DFT results

- (111)Si/SiO₂ structure (model no. 2), Si atom (bonded to 1 H at 1.46 Å and 3 O at 1.61 to 1.62 Å; 1.2 Å into the amorphous SiO2 from the interface) in a stack: HSE06 ΔSCF (remark: atoms' shifts narrowly missed their lab check; one small model of the interface; the frozen core made Si's shifts 12% too large in test molecules; includes this model's interface dipole) Si 2p BE shift (reference: mean Si⁰ peak position inside the Si layer) 2.83 eV
- diamond cubic silicon in Fd3̄m, #227, C(Si)–Clᵢ, charge +1, atom: Si with 1 C at 1.93 Å, 1 Cl at 2.13 Å and 2 Si at 2.38 to 2.45 Å, 1.9 Å from the defect: r²SCAN ΔSCF (remark: such values missed their lab check; one k-point can split like atoms by about 0.3 eV; the frozen core may make Si's shifts 10 to 20% too large) Si 2p core-level shift relative to the perfect crystal 1.67 eV, Si 2p BE shift due to initial-state effects, relative to the perfect lattice 1.63 eV, ΔEB(Si 2p) due to final-state effects (vs. the pristine host) 0.04 eV